compound & symmetry & functional & remark & result \\
\hline
Zn₃Y₃Ge & Imm2 & DFT (r2SCAN) & metallic, and in good metals electrons carry most of the heat & bulk over shear modulus 1.63; longitudinal sound speed 4.78 km/s; transverse sound speed 2.78 km/s; mean sound speed 3.08 km/s; Debye temperature 326 K; minimum lattice thermal conductivity 0.73 W/(m K) \\
Pb₂Tl₃Br₈ & C2/m & r²SCAN+rVV10 & - & states at Fermi level with spin-orbit coupling 0.56 per eV per atom \\